{"formula": "O6ScY3", "sg": "R-3", "case": "In on the Sc site (InSc) (site 1 of 2), 1 in 4", "xc": "HSE06", "computed largest energy gap near the Fermi level [eV]": 5.948, "computed energy gap between occupied and unoccupied states [eV]": 5.948}
{"formula": "Hf3N4Zr2", "sg": "C2/m", "case": "C on the N site (CN) (next to 5 Hf and 1 Zr), 8.33% C", "xc": "r2SCAN", "cell parameter a [Å]": 10.68, "b lattice parameter [Å]": 3.211, "c lattice constant [Å]": 7.932, "average of the 6 shortest interatomic distances from the doping site [Å]": 2.271, "change in cell volume per atom [%]": 0.577}
{"formula": "Sc4CS3", "sg": "I4/mmm", "case": "Se substituting for S (site 2 of 2), 1 in 12", "xc": "PET-MAD-S 1.6 (machine-learned potential)", "ΔE_sub [eV]": 0.91}
{"formula": "Ag3Cu", "sg": "P-6m2", "xc": "PET-OMAD-S (machine-learned potential)", "isotropic shear modulus μ (Hill approximation) [GPa]": 32.01, "isotropic Young's modulus in the Voigt–Reuss–Hill (VRH) scheme [GPa]": 88.23, "second-order elastic constant C11 [GPa]": 167.1, "second-order elastic constant C12 [GPa]": 111.0, "second-order elastic constant C13 [GPa]": 84.90, "second-order elastic constant C33 [GPa]": 191.4}
{"formula": "(010)-oriented CuGa6Pd5 surface", "sg": "Cmmm", "case": "6.5 Å film", "xc": "r2SCAN", "work function [eV]": 4.75}
{"formula": "H2MnOCl2", "sg": "Pnma", "case": "(100) surface, 8.9 Å film", "xc": "HSE06", "z_max − z_min of the slab's atomic positions [Å]": 8.774, "closest atom–atom distance [Å]": 0.957}
{"formula": "Al3As3InSb", "sg": "Pm", "case": "Sn on the Al site (SnAl) (next to 4 As), 1 in 12", "xc": "r2SCAN", "ΔE_sub [eV]": 1.85}
{"formula": "Cd5STe5Zn", "sg": "Pmm2", "case": "neutral Te vacancy (VTe) (site 2 of 5), 24-atom cell, from the pure elements", "xc": "LDA", "remark": "doubtful: it includes the strain energy of another functional's geometry", "formation enthalpy [eV]": 3.00}
{"formula": "IrCoGe2", "sg": "P4/mmm", "case": "(110) surface, 4.1 Å film", "xc": "PBEsol+SOC", "surface energy γ [J m⁻²]": 1.07}
{"formula": "Si2Ta", "sg": "P3212", "case": "Ti on the Si site (TiSi), 1 in 18", "xc": "PBEsol", "electronic DOS in a window of about ±0.4 eV centered on the Fermi energy [states/eV per atom]": 0.338}
{"formula": "MoV3", "sg": "Immm", "xc": "r2SCAN+rVV10", "ΔEf [eV/atom]": -0.08}
{"formula": "Cs3F6Ir", "sg": "C2/m", "xc": "HSE06", "computed largest energy gap near the Fermi level [eV]": 4.497, "computed energy gap between occupied and unoccupied states [eV]": 4.497}
{"formula": "Al8GeIr2", "sg": "C2/m", "xc": "MACE-MPA-0 (machine-learned potential)", "ΔEf [eV/atom]": -0.48}
{"formula": "(100)-oriented BiHfMg surface", "sg": "P4/nmm", "case": "6.5 Å film", "xc": "r2SCAN+SOC", "computed bandgap energy [eV]": 0.00}
{"formula": "(100)-oriented CoFeNiPt surface", "sg": "I-4m2", "case": "5.5 Å film", "xc": "HSE06", "remark": "doubtful: the cells may be in different spin or electronic states, so their differences needn't come from the stated change", "magnetic moment per atom [μB/atom]": 1.68}
{"formula": "(100)-oriented Cu2GaGeLa surface", "sg": "P4/nmm", "case": "8.4 Å film", "xc": "LDA", "work function [eV]": 4.18}
{"formula": "(101)-oriented IrNb surface", "sg": "P4/mmm", "case": "6.9 Å film", "xc": "HISS", "remark": "doubtful: the cells may differ in a second way, such as a distortion that only some of them made, so their differences needn't come from the stated change", "electronic DOS in a window of about ±0.2 eV centered on the Fermi energy [states/eV per atom]": 0.552}
{"formula": "(100)-oriented Ca2MgPd2 surface", "sg": "Immm", "case": "10.8 Å film", "xc": "SCAN+rVV10", "work function [eV]": 3.25}
{"formula": "Sc3SeS2", "sg": "Immm", "case": "(001) surface, 16.7 Å film", "xc": "HSE06", "computed bandgap energy [eV]": 0.00}
{"formula": "O4TaW", "sg": "Cm", "case": "neutral W vacancy (VW), 36-atom cell, from the pure elements", "xc": "rVV10", "formation enthalpy [eV]": 3.49}
{"formula": "(10-10)-oriented InPtU surface", "sg": "P-62m", "case": "6.3 Å film", "xc": "PET-OMat-S (machine-learned potential)", "surface energy γ [J m⁻²]": 1.22}
{"formula": "S8V5", "sg": "C2/m", "xc": "r2SCAN", "average distance d_avg from V to the 6 nearest atoms [Å]": 2.420}
{"formula": "ScZrP2", "sg": "R-3m", "case": "(11-20) surface, 5.5 Å film", "xc": "PBEsol", "work function [eV]": 4.05}
{"formula": "Sn2SrTe3", "sg": "C2/m", "case": "Sb on the Te site (SbTe) (site 1 of 2), 1 in 15", "xc": "PBEsol", "remark": "doubtful", "ΔE_sub [eV]": 1.34}